Relaxed structures from a DFT study of the ligand transfer F* + SiBr4 → Br* + SiFBr3, which hands Br to a top In atom (originally bonded to 3 O and 3 F) on fluorinated bixbyite In2O3(111), with 3.4 F per nm²

They can include metastable forms and reference structures, such as a clean host or a free molecule. Learned potentials proposed many of the starting structures, and made any amorphous part.

A slab (Br4F12In48O66Si), relaxed in r2SCAN+rVV10 with the first 43 atoms held:
131
Lattice="14.3236 0 0 -7.1618 12.4046 0 0 0 27.5" pbc="T T F"
F 4.151 0.143 6.001
F 12.12 3.526 6
F 5.206 8.733 6
F -0.077 6.39 6.285
F 1.662 9.144 6.285
F -1.592 9.274 6.285
O 3.451 6.006 6.653
O -3.689 6.41 6.653
O 0.23 12.391 6.653
O 8.844 3.03 6.839
O 5.36 3.228 6.839
O 7.274 6.145 6.839
O 10.521 0.148 6.889
O 2.026 3.216 6.889
O 8.93 9.039 6.889
In -1.907 5.341 7.19
In 3.485 8.084 7.189
In -1.586 11.382 7.19
In 3.672 1.929 7.34
In 7.034 1.99 7.258
In 10.812 2.217 7.339
In 9.079 5.097 7.258
In 5.366 5.315 7.258
In 6.993 8.256 7.339
In -0.003 8.269 7.433
In 1.715 5.209 7.535
In -3.512 8.311 7.535
In 1.789 11.287 7.535
In 0.351 2.24 7.654
In -5.401 10.977 7.653
In 5.042 11.591 7.654
O 1.878 0.639 7.798
O 12.827 1.309 7.797
O 6.772 10.455 7.797
O -0.246 4.362 8.107
O 3.502 10.012 8.106
O -3.265 10.432 8.107
O 5.278 0.785 8.201
O 11.001 4.179 8.202
O 5.2 7.438 8.201
O -1.668 7.31 8.318
O 1.661 7.307 8.317
O -0.001 10.191 8.318
O 7.28 2.254 9.342
O 5.42 4.937 9.337
O 8.704 5.197 9.321
O 10.538 1.84 9.533
O 7.456 8.217 9.525
O 3.472 2.354 9.563
O 1.941 4.875 9.728
O -3.902 8.285 9.703
O 1.962 11.65 9.705
O 0.294 2.023 9.828
O -5.557 11.124 9.823
O 5.262 11.651 9.83
In 2.058 0.849 10.115
In 12.534 1.353 10.147
In 6.88 10.181 10.138
In 5.404 1.299 10.213
In 10.476 4.042 10.204
In 5.588 7.067 10.194
In -0.017 4.152 10.312
In -3.57 10.321 10.303
In 3.572 10.34 10.308
In 7.133 4.141 10.371
In 8.912 6.975 10.45
In 8.74 1.208 10.465
In 3.802 4.225 10.545
In 1.784 6.919 10.49
In -2.049 7.384 10.481
In 0.271 10.493 10.47
O -0.286 6.246 10.828
O 1.899 9.028 10.787
O -1.598 9.536 10.783
O -1.943 3.387 10.913
O 5.184 9.04 10.924
O -3.261 12.363 10.917
O 6.865 0.057 11.128
O 10.83 5.924 11.102
O 3.802 6.413 11.125
O 5.523 3.07 11.409
O 8.858 3.328 11.379
O 7.018 6.044 11.362
O 1.652 0.905 12.246
O 12.649 0.955 12.294
O 7.181 10.471 12.276
O 9.105 0.858 12.469
O 0.25 3.886 12.479
O 9.047 7.476 12.456
O -3.88 10.201 12.503
O 3.622 10.686 12.491
O 3.246 4.181 12.651
O 1.577 6.952 12.782
O -1.883 7.619 12.778
O 0.375 10.211 12.815
In 2.108 9.099 12.979
In -1.757 9.67 12.974
In -1.724 3.061 13.08
In -0.308 6.056 13.065
In 5.389 9.441 13.088
In -3.655 12.311 13.08
In 7.144 12.376 13.149
In 7.324 0.006 13.324
In 1.842 2.792 13.311
In 3.651 6.179 13.291
In -3.652 6.336 13.306
In 10.826 0.186 13.434
In 7.349 6.297 13.44
In 8.762 9.29 13.445
In 8.954 2.957 13.462
In 5.233 3.173 13.502
O -2.024 5.038 13.697
O -1.776 11.609 13.75
O 5.557 5.243 13.818
O 3.825 8.218 13.763
O 3.64 1.827 13.949
O 7.039 2.115 13.88
O 8.997 5.046 13.871
O 10.884 2.247 14.003
O 6.938 8.312 13.99
F 0.099 1.82 14.307
F -5.546 11.408 14.305
F 5.502 11.478 14.312
F -4.111 8.145 14.627
F 1.945 11.899 14.626
F 0.967 4.828 14.882
Br -0.147 7.267 15.701
Br 3.378 5.455 16.066
Si 1.087 5.438 16.491
Br 0.033 3.622 17.227
Br 1.374 6.428 18.532

A slab (Br4F12In48O66Si), relaxed in r2SCAN+rVV10 with the first 43 atoms held:
131
Lattice="14.3236 0 0 -7.1618 12.4046 0 0 0 27.5" pbc="T T F"
F 4.151 0.143 6.001
F 12.12 3.526 6
F 5.206 8.733 6
F -0.077 6.39 6.285
F 1.662 9.144 6.285
F -1.592 9.274 6.285
O 3.451 6.006 6.653
O -3.689 6.41 6.653
O 0.23 12.391 6.653
O 8.844 3.03 6.839
O 5.36 3.228 6.839
O 7.274 6.145 6.839
O 10.521 0.148 6.889
O 2.026 3.216 6.889
O 8.93 9.039 6.889
In -1.907 5.341 7.19
In 3.485 8.084 7.189
In -1.586 11.382 7.19
In 3.672 1.929 7.34
In 7.034 1.99 7.258
In 10.812 2.217 7.339
In 9.079 5.097 7.258
In 5.366 5.315 7.258
In 6.993 8.256 7.339
In -0.003 8.269 7.433
In 1.715 5.209 7.535
In -3.512 8.311 7.535
In 1.789 11.287 7.535
In 0.351 2.24 7.654
In -5.401 10.977 7.653
In 5.042 11.591 7.654
O 1.878 0.639 7.798
O 12.827 1.309 7.797
O 6.772 10.455 7.797
O -0.246 4.362 8.107
O 3.502 10.012 8.106
O -3.265 10.432 8.107
O 5.278 0.785 8.201
O 11.001 4.179 8.202
O 5.2 7.438 8.201
O -1.668 7.31 8.318
O 1.661 7.307 8.317
O -0.001 10.191 8.318
O 7.312 2.244 9.33
O 5.452 4.943 9.327
O 8.716 5.209 9.329
O 10.552 1.844 9.535
O 3.481 2.339 9.537
O 7.446 8.218 9.537
O 1.933 4.872 9.708
O -3.911 8.29 9.709
O 1.97 11.647 9.706
O 0.293 2.024 9.834
O -5.561 11.137 9.833
O 5.261 11.649 9.834
In 2.059 0.867 10.151
In 5.42 1.285 10.209
In 12.538 1.352 10.152
In 10.493 4.051 10.207
In 5.569 7.064 10.206
In 6.88 10.184 10.153
In -0.005 4.144 10.315
In -3.581 10.331 10.311
In 3.573 10.337 10.311
In 7.16 4.132 10.367
In 8.758 1.204 10.465
In 3.825 4.216 10.462
In 1.781 6.92 10.473
In 8.899 6.982 10.466
In -2.061 7.393 10.476
In 0.273 10.488 10.47
O -0.303 6.244 10.799
O 1.895 9.03 10.784
O -1.605 9.536 10.788
O -1.931 3.393 10.928
O 5.181 9.04 10.931
O -3.262 12.372 10.933
O 6.877 0.044 11.129
O 10.832 5.934 11.124
O 3.772 6.417 11.116
O 5.599 3.04 11.38
O 8.886 3.326 11.381
O 6.994 6.03 11.383
O 1.66 0.962 12.295
O 12.651 0.96 12.299
O 7.163 10.479 12.299
O 9.121 0.846 12.467
O 0.246 3.926 12.518
O 3.335 4.075 12.468
O 9.021 7.48 12.469
O -3.891 10.217 12.517
O 3.625 10.661 12.517
O 1.514 6.961 12.766
O -1.879 7.627 12.817
O 0.376 10.207 12.828
In -0.337 6.037 13.008
In 2.106 9.08 12.973
In -1.767 9.689 12.971
In -1.716 3.062 13.094
In 5.361 9.4 13.096
In -3.663 12.349 13.1
In 14.318 -0.001 13.165
In 7.331 0.007 13.324
In 3.509 6.056 13.303
In 10.643 6.344 13.319
In 10.838 0.182 13.443
In 1.89 2.915 13.425
In 8.74 9.298 13.446
In 8.957 2.956 13.462
In 5.238 3.163 13.459
In 7.277 6.282 13.462
O -2.034 5.05 13.735
O 3.793 8.131 13.752
O -1.777 11.623 13.752
O 7.051 2.113 13.878
O 8.957 5.052 13.879
O 5.459 5.236 13.887
O 3.661 1.842 14.009
O 10.888 2.253 14.013
O 6.917 8.305 14.012
F 0.062 1.873 14.339
F -5.563 11.41 14.329
F 5.496 11.516 14.331
F 2.116 4.776 14.593
F -4.134 8.144 14.643
F 1.952 11.918 14.645
Br -0.142 7.394 15.766
Br 3.113 6.455 17.029
Br 0.318 4.079 17.091
Si 0.964 6.154 17.28
Br 0.356 6.933 19.234

A slab (Br4F12In48O66Si), relaxed in r2SCAN+rVV10 with the first 43 atoms held:
131
Lattice="14.3236 0 0 -7.1618 12.4046 0 0 0 27.5" pbc="T T F"
F 4.151 0.143 6.001
F 12.12 3.526 6
F 5.206 8.733 6
F -0.077 6.39 6.285
F 1.662 9.144 6.285
F -1.592 9.274 6.285
O 3.451 6.006 6.653
O -3.689 6.41 6.653
O 0.23 12.391 6.653
O 8.844 3.03 6.839
O 5.36 3.228 6.839
O 7.274 6.145 6.839
O 10.521 0.148 6.889
O 2.026 3.216 6.889
O 8.93 9.039 6.889
In -1.907 5.341 7.19
In 3.485 8.084 7.189
In -1.586 11.382 7.19
In 3.672 1.929 7.34
In 7.034 1.99 7.258
In 10.812 2.217 7.339
In 9.079 5.097 7.258
In 5.366 5.315 7.258
In 6.993 8.256 7.339
In -0.003 8.269 7.433
In 1.715 5.209 7.535
In -3.512 8.311 7.535
In 1.789 11.287 7.535
In 0.351 2.24 7.654
In -5.401 10.977 7.653
In 5.042 11.591 7.654
O 1.878 0.639 7.798
O 12.827 1.309 7.797
O 6.772 10.455 7.797
O -0.246 4.362 8.107
O 3.502 10.012 8.106
O -3.265 10.432 8.107
O 5.278 0.785 8.201
O 11.001 4.179 8.202
O 5.2 7.438 8.201
O -1.668 7.31 8.318
O 1.661 7.307 8.317
O -0.001 10.191 8.318
O 7.311 2.246 9.328
O 5.448 4.946 9.329
O 8.72 5.213 9.33
O 10.553 1.846 9.532
O 3.481 2.337 9.536
O 7.444 8.218 9.536
O 1.937 4.873 9.706
O -3.913 8.292 9.709
O 1.972 11.644 9.706
O 0.292 2.022 9.831
O -5.562 11.138 9.836
O 5.263 11.648 9.833
In 12.537 1.353 10.148
In 2.059 0.869 10.155
In 5.418 1.282 10.211
In 10.495 4.054 10.209
In 5.563 7.064 10.208
In 6.881 10.182 10.158
In 0 4.14 10.31
In -3.586 10.333 10.319
In 3.575 10.337 10.311
In 7.16 4.132 10.365
In 8.758 1.205 10.461
In 3.824 4.213 10.464
In 1.784 6.92 10.47
In 8.897 6.985 10.47
In -2.062 7.4 10.471
In 0.274 10.487 10.47
O -0.295 6.252 10.784
O 1.896 9.024 10.787
O -1.607 9.537 10.789
O -1.927 3.398 10.93
O 5.179 9.038 10.93
O -3.265 12.371 10.942
O 6.882 0.045 11.121
O 10.84 5.937 11.128
O 3.761 6.421 11.127
O 5.599 3.039 11.38
O 8.887 3.328 11.379
O 6.995 6.03 11.376
O 1.655 0.98 12.294
O 12.641 0.957 12.287
O 7.163 10.472 12.307
O 9.13 0.846 12.461
O 0.259 3.939 12.507
O 3.331 4.076 12.465
O 9.022 7.483 12.472
O -3.891 10.211 12.533
O 3.628 10.66 12.518
O 1.491 6.968 12.824
O -1.868 7.628 12.822
O 0.381 10.206 12.825
In -0.351 6.033 12.97
In 2.112 9.082 12.973
In -1.764 9.691 12.973
In 14.31 0.007 13.147
In -1.706 3.061 13.097
In 5.36 9.395 13.096
In -3.669 12.348 13.114
In 7.341 0.011 13.314
In 3.503 6.044 13.322
In 10.647 6.344 13.322
In 10.842 0.183 13.444
In 1.895 2.925 13.438
In 8.962 2.955 13.459
In 5.24 3.158 13.46
In 7.278 6.269 13.455
In 8.741 9.291 13.476
O -2.021 5.055 13.747
O -1.761 11.633 13.732
O 3.791 8.124 13.752
O 7.057 2.113 13.873
O 8.962 5.049 13.874
O 5.462 5.228 13.878
O 3.664 1.842 14.011
O 10.893 2.257 14.007
O 6.906 8.285 14
F 0.015 1.914 14.303
F -5.556 11.46 14.288
F 5.499 11.522 14.328
F 2.173 4.748 14.64
F -4.117 8.112 14.643
F 1.955 11.916 14.639
Br -3.21 11.232 16.538
Br 7.935 9.548 16.765
Br 0.97 0.703 17.189
Si -5.163 11.205 17.548
Br -4.869 10.916 19.701
